DFT results

We ran r2SCAN on perovskite LuGaO3 (Pnma) (at 300 K) and found that its κ_L is 6.3 W/(m K), its phonon thermal conductivity of the isotopically pure crystal is 6.3 W/(m K), its lattice thermal conductivity at a grain size of 100 nm is 4.1 W/(m K), its thermal diffusivity due to phonons is 2.1 mm²/s, its constant-volume heat capacity is 3.04 MJ/(m³ K) and its heat-capacity-weighted anharmonic linewidth-to-frequency ratio in percent is 2.3. We ran r2SCAN+U and HSE06 on MnSnF4 (P-1, no. 2) and found that its high-frequency relative permittivity is 2.93, its RI is 1.71, its birefringence δ is 0.072, its reflectance in the transparent region below the gap is 0.069, its electronic dipole polarizability is 8.19 Å³ per formula unit and its wavenumber of the highest-lying longitudinal polar phonon is 497 1/cm. When Bi3AsSe3 (P21/m, no. 11) is calculated with r2SCAN + SOC (remark: The undoped crystal's own electrons and holes change the coefficient by 10 μV/K or more up to 10¹⁹ per cm³ at 300 K, up to 10²⁰ at 600 K and up to 10²⁰ at 900 K, and the second set's often at heavier doping and lower temperature too. Those values, of which some even have their sign reversed, hang on the gap, and on giving electrons and holes the same relaxation time. r2SCAN usually makes a gap too narrow. HSE06 gives these bands a gap of 0.04 eV), the intrinsic thermopower along the most conductive direction at 300 K is 42 μV K⁻¹, the intrinsic thermopower along the most conductive direction at 600 K is -8 μV K⁻¹, the intrinsic thermopower along the most conductive direction at 900 K is -51 μV K⁻¹, the intrinsic Seebeck coefficient along the second most conductive axis at 300 K is -153 μV K⁻¹, the intrinsic Seebeck coefficient along the second most conductive axis at 600 K is -156 μV K⁻¹ and the intrinsic Seebeck coefficient along the second most conductive axis at 900 K is -151 μV K⁻¹. When TbInO3 (P63cm) is calculated with r2SCAN, the refractive index for light polarized perpendicular to the c axis is 2.016 and the n (E ∥ c) is 2.044. When CaMg2TeO6 (R3) is calculated with r2SCAN, the root-mean-square displacement of calcium along the c axis at 298 K is 0.080 angstrom, the u_rms of Ca perpendicular to c at 298 K is 0.075 angstrom, the root-mean-square displacement of magnesium along the c axis at 298 K is 0.081 angstrom, the u_rms of Mg perpendicular to c at 298 K is 0.074 angstrom, the root-mean-square displacement of tellurium along the c axis at 298 K is 0.056 angstrom and the u_rms of Te perpendicular to c at 298 K is 0.054 angstrom. We ran r2SCAN+U on Cr3(PO4)2 (chromium(II) phosphate) (P21/c, no. 14) (evaluated at temperature T = 300 K) and found that its grain-interior phonon thermal conductivity parallel to a at 100 nm grain size is 4.1 W/(m K), its κ_L along b in a single 100 nm grain is 3.8 W/(m K) and its c-axis lattice thermal conductivity of a single 100 nm grain is 4.8 W/(m K). When AgIn4AlSe8 (P-42m, no. 111) (evaluated at temperature T = 300 K) is calculated with r2SCAN+rVV10, the 3rd-order/2nd-order force ratio in percent for thermal displacements with classical statistics is 20, the four-phonon percentage of the total scattering rate of heat-carrying phonons is 26 and the percentage of lattice thermal conductivity from wave-like tunnelling is 7. We ran r2SCAN on NbO(PO4) (niobium oxyphosphate) (P4/n, no. 85) (evaluated at temperature T = 300 K) and found that its 3rd-order/2nd-order force ratio in percent for thermal displacements with classical statistics is 13, its four-phonon percentage of the total scattering rate of heat-carrying phonons is 13 and its percentage of lattice thermal conductivity from wave-like tunnelling is 3.